Cu2Si2As3P (space group P21/m); DFT (r2SCAN); V/N: 20.2 Å3/atom
MgTiB4 (space group P6/mmm); DFT (r2SCAN); V/N: 9.1 Å3/atom
rhombohedral KNa$_{11}$Al$_4$F$_{24}$ (space group R3, rhombohedral); DFT (r2SCAN); V/N: 12.1 Å3/atom
hexagonal ScMoC$_2$ (space group P6$_3$/mmc, hexagonal); DFT (PBEsol); V/N: 10.8 Å3/atom
rhombohedral LaSn$_6$Ru$_3$IrTe$_6$ (space group R-3, rhombohedral); DFT (r2SCAN); V/N: 24.6 Å3/atom
palladium cobalt oxide delafossite; DFT (r2SCAN); V/N: 10.2 Å3/atom
tetragonal ErFeC (space group P4$_2$/mmc, tetragonal); DFT (r2SCAN); V/N: 15.4 Å3/atom
CaY2S4 (space group Fd-3m); DFT (r2SCAN); V/N: 27.1 Å3/atom
orthorhombic Hg(NH$_2$)Br (space group Pmma, orthorhombic); rev-vdW-DF2; V/N: 16.7 Å3/atom
tetragonal K$_3$As$_6$P (space group P4$_1$, tetragonal); r2SCAN+rVV10; V/N: 30.5 Å3/atom
tetragonal Cs$_2$CaH$_4$ (space group I4/mmm, tetragonal); DFT (r2SCAN); V/N: 23.4 Å3/atom
tetragonal Ag$_5$CdSi (space group P4/mmm, tetragonal); DFT (r2SCAN); V/N: 18.1 Å3/atom